MgHf3N4 [R-3m]
functional: r2SCAN
density ρ: 11.22 g/cm^3
formation energy ΔE_cp relative to the most competing phases: 52 meV atom⁻¹
cohesive energy per atom: 6.77 eV/atom
DOS at E_F: 0.20 per eV per atom

tetragonal MgRuSn4 [I4/mcm]
functional: r2SCAN
density ρ: 7.66 g/cm^3
formation energy ΔE_cp relative to the most competing phases: -21 meV atom⁻¹
cohesive energy per atom: 3.65 eV/atom
DOS at E_F: 0.22 per eV per atom

orthorhombic Ni5GeO4(BO3)2 [Pmc21]
functional: r2SCAN+U
density ρ: 5.44 g/cm^3
formation energy ΔE_cp relative to the most competing phases: 48 meV atom⁻¹

orthorhombic BaCuScTe3 [Cmcm]
functional: r2SCAN
density ρ: 5.88 g/cm^3
formation energy ΔE_cp relative to the most competing phases: -23 meV atom⁻¹
cohesive energy per atom: 4.16 eV/atom